First-principles data

Compound; Case; Method; Remark; Chain tilt θ_t away from the perpendicular to the surface [degrees]
clean iridium (111) surface; ordered monolayer of the carboxylic acid C5H10O2 (R-COOH → RCOO* + ½ H2, R = butyl), 3.93 × 10¹⁴ molecules/cm², 1 per cell; rev-vdW-DF2; "this kind of calculation missed its lab check; such tilts were far too large"; 53
clean nickel (111) surface; ordered monolayer of the thiol C12H23F3S (R-SH → RS* + ½ H2, R = 12,12,12-trifluorododecyl), 4.81 × 10¹⁴ molecules/cm², 1 per cell; rev-vdW-DF2; "this kind of calculation missed its lab check; such tilts were far too large"; 34